Computed values

crystal, space group, theory, result
orthorhombic CdWSe₄, Pnc2, DFT (PBEsol), reflectance at 589 nm 49.08 %; n(589 nm) 2.503; absorption index k at 589 nm 2.718; n(193 nm) 1.795; absorption index k at 193 nm 1.795
monoclinic ZrW₂MoSe₅S₃, Pm, rev-vdW-DF2, reflectance at 589 nm 38.87 %; n(589 nm) 4.165; n(193 nm) 1.770; absorption index k at 193 nm 2.192
LiCu3Cl4, I-42m, rSCAN, reflectance at 589 nm 11.37 %; n(589 nm) 2.014; absorption index k at 589 nm 0.080; n(193 nm) 2.182; absorption index k at 193 nm 0.671
monoclinic Ir₅Au, P2/m, DFT (PBEsol), reflectance at 589 nm 76.58 %; n(589 nm) 2.641; n(193 nm) 1.077